{"compound": "V3Ga2C", "space_group": "P4132", "system": "substitutional Si on the Ga site, 1 in 8", "method": "N12", "remark": "doubtful: it includes the strain energy of another functional's geometry", "substitution energy [eV]": -0.33}
{"compound": "Mn3PtN", "space_group": "P-4m2", "system": "neutral Mn vacancy (site 1 of 2), 40-atom cell", "method": "hybrid DFT (HSE06)", "density of states within about 0.4 eV of the Fermi energy [states/eV per atom]": 0.244, "spin polarization ratio near the Fermi energy [%]": -4.09, "cell spin magnetic moment [μB]": 4.969, "maximum site-projected spin moment [μB]": 3.797}
{"compound": "BaIn2Te4", "space_group": "P4/nbm", "method": "OFR2", "calculated E_gap [eV]": 1.08}
{"compound": "CsKAc2Cl8", "space_group": "Imma", "method": "PET-MAD-S 1.6 (machine-learned potential)", "Voigt–Reuss–Hill shear modulus [GPa]": 9.05, "E_Hill [GPa]": 24.32, "highest phonon frequency at q = 0 for the cell used in the calculation [cm⁻¹]": 227.3, "energy relative to the composition-weighted average of KAcCl4 and CsAcCl4 in their Fd-3m forms [meV per atom]": -0.299, "isotropic Poisson ratio (VRH)": 0.344, "longitudinal sound velocity vl (polycrystalline) [km/s]": 3.144}
{"compound": "TiAu2Ga", "space_group": "P4/mmm", "method": "DFT (PBEsol)", "mean atomic volume [Å³/atom]": 16.5}
{"compound": "HfZr3Sb2P2", "space_group": "P3m1", "method": "DFT (PBEsol)", "density of states within about 0.2 eV of the Fermi energy [states/eV per atom]": 0.234, "Voigt–Reuss–Hill shear modulus [GPa]": 72.80, "E_Hill [GPa]": 183.2, "elastic tensor component C11 [GPa]": 186.7, "elastic tensor component C12 [GPa]": 82.96, "elastic tensor component C13 [GPa]": 98.71}
{"compound": "Mg3CdZn2Se6", "space_group": "Cm", "system": "substitutional P on the Se site (site 2 of 6), 1 in 18", "method": "DD-RSH-CAM", "remark": "doubtful", "calculated largest gap near EF [eV]": 1.792}
{"compound": "Sc2Pt3Al", "space_group": "R-3m", "system": "neutral O in an interstitial position, 24-atom cell, from the pure elements", "method": "r²SCAN+rVV10", "formation enthalpy [eV]": -3.18}
{"compound": "InSn(11-20) slab", "space_group": "P-6m2", "system": "4.9 Å film", "method": "hybrid DFT (HSE06)", "calculated E_gap [eV]": 0.00, "observed": "bulk InSn (phase not stated): band gap = 0 eV (a metal, no gap)"}
{"compound": "Sc4BiSbS2", "space_group": "C2/c", "method": "DFT (r2SCAN)", "formation energy [eV/atom]": -1.48}
{"compound": "AuInSb", "space_group": "P3m1", "system": "(11-20) surface, 12.2 Å film", "method": "DFT (LDA)", "calculated E_gap [eV]": 0.00}
{"compound": "AgAlSe2(11-20) slab", "space_group": "R-3m", "system": "5.6 Å film", "method": "DFT (LDA)", "E_vac − E_VBM [eV]": 5.82}
{"compound": "V2Ir3Al(1 1 0) slab", "space_group": "P4/mmm", "system": "5.9 Å film", "method": "SevenNet-0 (machine-learned potential)", "γ_surf [J/m²]": 1.70}
{"compound": "rock-salt YN", "system": "substitutional Sr on the Y site, 1 in 27", "method": "hybrid DFT (HSE06)", "remark": "doubtful: the run may have ended in a false, metastable or unconverged electronic or spin state", "calculated highest occupied to lowest unoccupied eigenvalue gap [eV]": 0.000}
{"compound": "double perovskite Sr2AlTaO6", "space_group": "Fm-3m", "system": "substitutional Sn on the Ta site, 1 in 4", "method": "DFT (r2SCAN)", "remark": "doubtful", "cell spin magnetic moment [μB]": 0.330, "maximum site-projected spin moment [μB]": 0.030}
{"compound": "InAl2P2As", "system": "(100) film, about 8 Å thick (on the ordered crystal's own axes), with N for the outermost As", "method": "hybrid DFT (HSE06)", "calculated smallest direct gap [eV]": 1.135}
{"compound": "Co2Pt2NiAl", "space_group": "C2/m", "system": "(010) surface, 5.5 Å film", "method": "vdW-DF-cx", "density of states within about 0.2 eV of the Fermi energy [states/eV per atom]": 1.306, "spin polarization ratio near the Fermi energy [%]": -69.56, "maximum site-projected spin moment [μB]": 1.756}
{"compound": "Ti3Pd4Al", "space_group": "Pmma", "method": "r²SCAN+rVV10", "density of states within about 0.4 eV of the Fermi energy [states/eV per atom]": 0.784, "spin polarization ratio near the Fermi energy [%]": 22.89, "maximum site-projected spin moment [μB]": 0.882}
{"compound": "In2Ga2AlSb5", "space_group": "I-4m2", "method": "DFT (PBEsol)", "elastic tensor component C44 [GPa]": 32.09, "isotropic Poisson ratio (VRH)": 0.274, "estimated Vickers hardness (empirical correlation) [GPa]": 3.811, "longitudinal sound velocity vl (polycrystalline) [km/s]": 3.883, "speed of sound (shear waves, polycrystal) [km/s]": 2.166, "θD from elastic constants [K]": 228.5}
{"compound": "In4GaAsSb4(1 0 0) slab", "space_group": "I-4m2", "system": "6.7 Å film", "method": "SevenNet-l3i5 (machine-learned potential)", "γ_surf [J/m²]": 0.34}
{"compound": "betaII-Li2FeSiO4", "system": "substitutional Cr on the Fe site, 1 in 4", "method": "r²SCAN0", "calculated largest gap near EF [eV]": 4.405, "calculated highest occupied to lowest unoccupied eigenvalue gap [eV]": 4.405, "cell spin magnetic moment [μB]": 16, "maximum site-projected spin moment [μB]": 3.513}
{"compound": "MgZnGa", "space_group": "P-6m2", "system": "substitutional Li on the Zn site, 1 in 12", "method": "DFT (r2SCAN)", "a-axis length [angstrom]": 4.315, "unit cell dimension c [angstrom]": 3.242, "change in cell volume per atom [%]": 0.102}
{"compound": "Mg3Cd3S4Te2", "space_group": "Cm", "method": "BLYP", "calculated largest gap near EF [eV]": 0.935, "calculated highest occupied to lowest unoccupied eigenvalue gap [eV]": 0.935}
{"compound": "VGeO4(1 1 0) slab", "space_group": "I41md", "system": "8.9 Å film", "method": "hybrid DFT (HSE06)", "electron affinity χ [eV]": 5.40}
{"compound": "Ca2PtP", "system": "film, in (010) orientation,, about 9 Å thick (on the ordered crystal's own axes), with Sr for the outermost Ca", "method": "HISS", "remark": "doubtful: this k-mesh is coarse for a metal", "work function Φ [eV]": 2.71}
{"compound": "Zr6CuTe2(10-10) slab", "space_group": "P-62m", "system": "19.7 Å film", "method": "hybrid DFT (HSE06)", "work function Φ [eV]": 3.51}
{"compound": "In3AlAs4(11-20) slab", "space_group": "P3m1", "system": "8.4 Å film", "method": "DFT (PBEsol)", "γ_surf [J/m²]": 0.50}
{"compound": "BeCdSSe(11-20) slab", "space_group": "P3m1", "system": "5.7 Å film", "method": "r²SCAN+rVV10", "E_vac − E_VBM [eV]": 6.00}
{"compound": "BaScAu", "space_group": "P4/nmm", "method": "DFT (PBEsol)", "mean atomic volume [Å³/atom]": 28.8}
{"compound": "Si3GeS8", "space_group": "I-42m", "method": "MACE-MPA-0+D3(BJ) (machine-learned potential)", "formation energy [eV/atom]": -0.61}
{"compound": "HfCu4Zn4(1 0 0) slab", "space_group": "I4/mmm", "system": "8.4 Å film", "method": "hybrid DFT (HSE06)", "remark": "doubtful: it includes the strain energy of another functional's geometry", "γ_surf [J/m²]": 1.42}
{"compound": "TaFe", "space_group": "Pm-3m", "system": "neutral Fe on the Ta site, 32-atom cell, Ta-rich", "method": "MACE-MPA-0 (machine-learned potential)", "formation enthalpy [eV]": 0.56}